| compound | system | theory | remark | ⁷¹Ga quadrupolar coupling constant C_Q [MHz] |
|---|---|---|---|---|
| amorphous InGaZnO4 (cooled at 3 K/ps) | Ga atom (bonded to 4 O at 1.82 to 1.87 Å), defect-free, quenched sample 5 | HSE06 on r2SCAN geometries | such values missed their lab check; a learned potential made the glass | -10.5 |